formula & case & theory & remark & 2M_S at R = 0.35 Å & 2M_S at R = 0.4 Å \\
\hline
pair of neutral F and Mg atoms in vacuum & lowest unrestricted SCF solution located & scalar-relativistic LDA & unlike r2SCAN's & 1 & 1 \\